LaInAs2O8 (I-4, No. 82) by r²SCAN => 5p-projected electron count per In site in the occupied bands 0.7, occupied In 5p band centre relative to the VBM -3.80 eV, 4s-projected electron count per As site in the occupied bands 0.6, occupied As 4s band centre relative to the VBM -8.25 eV, 4p-projected electron count per As site in the occupied bands 1.2, occupied As 4p band centre relative to the VBM -4.63 eV
CaMnSnO4 (Imma) by r²SCAN+U => 2p-projected electron count per O site in the occupied bands 5.2, occupied O 2p band centre relative to the VBM -3.75 eV
K3ZnNO3Cl4 (Pnma, No. 62) by r²SCAN => 3p-projected electron count per Cl site in the occupied bands 5.7, occupied Cl 3p band centre relative to the VBM -1.60 eV, 2p-projected electron count per O site in the occupied bands 4.5, occupied O 2p band centre relative to the VBM -3.02 eV
InNi2Nb2 (P42/mnm, No. 136) by r²SCAN => 4d-projected electron count per Nb site in the occupied bands 4.4, Nb 4d-band center vs. E_F (occupied states) -2.56 eV, 3d-projected electron count per Ni site in the occupied bands 8.7, Ni 3d-band center vs. E_F (occupied states) -2.52 eV, 5s-projected electron count per In site in the occupied bands 1.0, In 5s-band center vs. E_F (occupied states) -6.84 eV
CuRhTi4 (Cmmm, No. 65) by r²SCAN => 3d-projected electron count per Ti site in the occupied bands 2.9, Ti 3d-band center vs. E_F (occupied states) -1.57 eV, 4d-projected electron count per Rh site in the occupied bands 8.4, Rh 4d-band center vs. E_F (occupied states) -3.43 eV, 3d-projected electron count per Cu site in the occupied bands 9.7, Cu 3d-band center vs. E_F (occupied states) -3.63 eV
Pd3Au4Bi (I4/mmm) by r²SCAN => 6p-projected electron count per Bi site in the occupied bands 3.1, Bi 6p-band center vs. E_F (occupied states) -4.13 eV
tugtupite (AlBeNa4Si4O12Cl) by r²SCAN => 3p-projected electron count per Cl site in the occupied bands 5.8, occupied Cl 3p band centre relative to the VBM -0.66 eV
ZnNi2O4 (I41/a) by r²SCAN+U => 3d-projected electron count per Zn site in the occupied bands 9.9, occupied Zn 3d band centre relative to the VBM -5.37 eV, 3d-projected electron count per Ni site in the occupied bands 8.0, occupied Ni 3d band centre relative to the VBM -3.77 eV, 2p-projected electron count per O site in the occupied bands 5.1, occupied O 2p band centre relative to the VBM -3.96 eV
scandium formate (R-3c, No. 167) by r²SCAN+rVV10 => 3d-projected electron count per Sc site in the occupied bands 1.2, occupied Sc 3d band centre relative to the VBM -3.62 eV, 1s-projected electron count per H site in the occupied bands 0.8, occupied H 1s band centre relative to the VBM -5.06 eV, 2p-projected electron count per C site in the occupied bands 1.9, occupied C 2p band centre relative to the VBM -5.56 eV
ScRuGa3 (Pm-3m) by r²SCAN => 3d-projected electron count per Sc site in the occupied bands 2.0, Sc 3d-band center vs. E_F (occupied states) -2.33 eV, 4d-projected electron count per Ru site in the occupied bands 7.5, Ru 4d-band center vs. E_F (occupied states) -2.35 eV, 4s-projected electron count per Ga site in the occupied bands 1.1, Ga 4s-band center vs. E_F (occupied states) -6.91 eV
C17H14FIO2S (P-1) by r²SCAN+rVV10 => 2p-projected electron count per C site in the occupied bands 2.8, occupied C 2p band centre relative to the VBM -5.09 eV, 1s-projected electron count per H site in the occupied bands 0.7, occupied H 1s band centre relative to the VBM -5.65 eV, 2p-projected electron count per O site in the occupied bands 4.4, occupied O 2p band centre relative to the VBM -4.25 eV
RhBiCaO6 (P-31c, No. 163) by r²SCAN => 2p-projected electron count per O site in the occupied bands 4.9, O 2p-band center vs. E_F (occupied states) -2.90 eV
RuCrV2 (P4/mmm, No. 123) by r²SCAN => 3d-projected electron count per V site in the occupied bands 3.8, V 3d-band center vs. E_F (occupied states) -2.36 eV, 3d-projected electron count per Cr site in the occupied bands 5.2, Cr 3d-band center vs. E_F (occupied states) -2.08 eV, 4d-projected electron count per Ru site in the occupied bands 7.3, Ru 4d-band center vs. E_F (occupied states) -3.44 eV
C18H17ClN2O2 (P-1, No. 2) by r²SCAN+rVV10 => 2p-projected electron count per N site in the occupied bands 3.1, occupied N 2p band centre relative to the VBM -4.63 eV, 3p-projected electron count per Cl site in the occupied bands 5.1, occupied Cl 3p band centre relative to the VBM -4.17 eV
CsAs2Te4 (P1, No. 1) by r²SCAN+rVV10 => 5s-projected electron count per Te site in the occupied bands 1.9, occupied Te 5s band centre relative to the VBM -10.62 eV, 5p-projected electron count per Te site in the occupied bands 4.2, occupied Te 5p band centre relative to the VBM -2.18 eV
6H perovskite Os2Ba3NaO9 by r²SCAN => 5p-projected electron count per Ba site in the occupied bands 5.9, Ba 5p-band center vs. E_F (occupied states) -12.18 eV, 5d-projected electron count per Os site in the occupied bands 5.2, Os 5d-band center vs. E_F (occupied states) -5.22 eV, 2p-projected electron count per O site in the occupied bands 5.0, O 2p-band center vs. E_F (occupied states) -3.63 eV
Rb3Bi2NpSe6 (C2/m) by r²SCAN+rVV10 => 5f-projected electron count per Np site in the occupied bands 4.2, occupied Np 5f band centre relative to the VBM -0.29 eV, 4p-projected electron count per Se site in the occupied bands 4.8, occupied Se 4p band centre relative to the VBM -2.50 eV
InAg4Y3S8 (R-3m, No. 166) by r²SCAN+rVV10 => 4d-projected electron count per Ag site in the occupied bands 9.9, occupied Ag 4d band centre relative to the VBM -2.91 eV, 4d-projected electron count per Y site in the occupied bands 1.8, 5s-projected electron count per In site in the occupied bands 1.0, occupied In 5s band centre relative to the VBM -6.15 eV, 5p-projected electron count per In site in the occupied bands 1.5
RuLa5Te4 (I4/m, No. 87) by r²SCAN+rVV10 => 5d-projected electron count per La site in the occupied bands 2.1, La 5d-band center vs. E_F (occupied states) -2.74 eV, 4f-projected electron count per La site in the occupied bands 0.2, La 4f-band center vs. E_F (occupied states) -2.20 eV, 4d-projected electron count per Ru site in the occupied bands 7.3, Ru 4d-band center vs. E_F (occupied states) -2.21 eV
MnSn2F6 (C2/c) by r²SCAN+U => 3d-projected electron count per Mn site in the occupied bands 5.1, occupied Mn 3d band centre relative to the VBM -1.95 eV, 5s-projected electron count per Sn site in the occupied bands 1.7, occupied Sn 5s band centre relative to the VBM -3.34 eV, 5p-projected electron count per Sn site in the occupied bands 0.9, occupied Sn 5p band centre relative to the VBM -3.31 eV
Co3SrAs2 (P-1, No. 2) by r²SCAN => 3d-projected electron count per Co site in the occupied bands 7.8, Co 3d-band center vs. E_F (occupied states) -2.48 eV, 4s-projected electron count per As site in the occupied bands 1.7, As 4s-band center vs. E_F (occupied states) -11.75 eV, 4p-projected electron count per As site in the occupied bands 4.2, As 4p-band center vs. E_F (occupied states) -3.88 eV
Ag4SO4Te (P213, No. 198) by r²SCAN => 4d-projected electron count per Ag site in the occupied bands 9.9, occupied Ag 4d band centre relative to the VBM -2.85 eV, 5s-projected electron count per Te site in the occupied bands 1.8, occupied Te 5s band centre relative to the VBM -10.88 eV, 5p-projected electron count per Te site in the occupied bands 4.6, occupied Te 5p band centre relative to the VBM -2.17 eV
Zn4Ag (Immm, No. 71) by r²SCAN => 4d-projected electron count per Ag site in the occupied bands 9.9, Ag 4d-band center vs. E_F (occupied states) -5.62 eV, 3d-projected electron count per Zn site in the occupied bands 10, Zn 3d-band center vs. E_F (occupied states) -7.89 eV
C9H11N3O2S (P-1, No. 2) by r²SCAN+rVV10 => 2p-projected electron count per N site in the occupied bands 3.3, occupied N 2p band centre relative to the VBM -6.08 eV, 3p-projected electron count per S site in the occupied bands 4.5, occupied S 3p band centre relative to the VBM -1.90 eV